## YNiGe in Pnma
DFT (r2SCAN) results
B<sub>0</sub>: 112 GPa

## In<sub>2</sub>PdBa in Cmcm
r2SCAN+rVV10 results
calculated density: 7.37 g/cm³
energy relative to the most stable decomposition products: -2 meV atom⁻¹
cohesion energy: 3.68 eV per atom
DOS at the Fermi level: 0.41 per eV per atom

## Na<sub>2</sub>GeTeO<sub>6</sub> in P-31c
Boltzmann equation in r2SCAN results
ratio of coherence conductivity κ<sub>c</sub> to total lattice thermal conductivity κ<sub>L</sub> at 300 K (BTE with the r2SCAN functional): 4.04 %
max/min LTC anisotropy at 300 K (DFT-r2SCAN + BTE): 3.31
r2SCAN BTE phonon thermal conductivity κ<sub>ph</sub> in the direction of poorest heat conduction at 300 K: 3.21 W/(m·K)
⟨Γ/ω⟩ (phonon BTE, r2SCAN, 300 K): 1.41 %
average lattice thermal conductivity at 300 K (r2SCAN): 8.15 W/(m·K)

## GdCsSe<sub>4</sub> in P4/nbm
r2SCAN+rVV10 results
mean atomic volume: 29.5 Å^3/atom

## Cu<sub>2</sub>SrSb<sub>2</sub> in P4/nmm
DFT (r2SCAN) results
net magnetic moment μ: 0.00 μ_B/atom

## Sn<sub>2</sub>Cd<sub>2</sub>As<sub>3</sub>P in C2
r2SCAN+rVV10 results
κ<sub>ph</sub>,a (300 K, r2SCAN BTE): 8.60 W/(m·K)
κ<sub>lat</sub>,b (300 K, BTE, r2SCAN): 8.18 W/(m·K)
r2SCAN BTE lattice thermal conductivity along c at 300 K: 7.89 W/(m·K)
r2SCAN BTE mean free path Λ<sub>50</sub> at 50% thermal conductivity accumulation at 300 K: 234.5 nm
direction-averaged phonon thermal conductivity of the isotopically pure crystal at 300 K from the Boltzmann transport equation with r2SCAN: 8.32 W/(m·K)
four-phonon contribution to the total scattering rate of heat-carrying phonons at 300 K (dispersion-corrected r2SCAN): 19.9 %

## InZnAgTe<sub>3</sub> in C222<sub>1</sub>, temperature: 600, bands: hse06, carriers: electrons, doping: 19
perturbation theory (r2SCAN) results
optical dielectric constant (AMSET input): 9.1

## LiTiGa6 in P4/mmm, (101) surface
DFT (r2SCAN) results
specific surface energy: 0.89 J/m²

## Ag<sub>4</sub>GeO<sub>4</sub> in P4<sub>2</sub>/n
DFT (r2SCAN) results
B<sub>0</sub>: 60 GPa

## ordered Hf<sub>0.5</sub>Zr<sub>0.5</sub>C in P4/mmm
DFT (r2SCAN) results
E<sub>f</sub>: -1.04 eV per atom

## bct Sn in I4/mmm
DFT (r2SCAN) results
calculated density: 7.22 g/cm³
energy relative to the most stable decomposition products: 234 meV atom⁻¹
cohesion energy: 2.99 eV per atom
DOS at the Fermi level: 0.50 per eV per atom
measured: Sn (I41/amd): cohesive energy = 3.12 eV per atom (sublimation energy); Sn (body-centred tetragonal, I41/amd): density = 7.28 g/cm³

## LuZnGaO4 in R3m
DFT (r2SCAN) results
calculated density: 7.42 g/cm³
energy relative to the most stable decomposition products: 40 meV atom⁻¹
cohesion energy: 5.44 eV per atom

## β-Ag2Te in P21/c
r2SCAN+rVV10 results
shear modulus: 17 GPa
Young's modulus (Y): 47 GPa

## ZnSc2S4 in Fd-3m
r2SCAN, of the electrons alone, at long wavelengths results
Δn: 0.000
index of refraction (n): 2.605

## BiAuBa<sub>2</sub> in Fm-3m
a photodiode's simulation (drift-diffusion, with HSE06's gap and carriers and r2SCAN+rVV10's spectrum) results
PD bandwidth: 11.68 GHz
bandwidth-efficiency product: 11.68 GHz
saturation current density J<sub>sat</sub>: 1418.0 A/cm²
quantum efficiency η at λ = 850 nm: 100 %

## Ho<sub>5</sub>PbTe<sub>4</sub> in I4/m
r2SCAN+rVV10 results
B<sub>0</sub>: 69 GPa